First-principles data

formula & space group & case & theory & remark & electric quadrupole interaction constant eQV_zz/h of O-17 [MHz] \\
\hline
monoclinic hafnium(IV) oxide & P2₁/c & tantalum-on-hafnium substitution complexed with a calcium-on-hafnium substitution (Ta_Hf–Ca_Hf), charge -2, spin 1/2, about C1 symmetry, nucleus: O with 1 Ta at 2.04 Å and 2 Hf at 2.06 to 2.12 Å, 2.04 Å from the atom with the most spin & r2SCAN on HSE06 geometries & the sign means little, as η is near 1 & -1.54 \\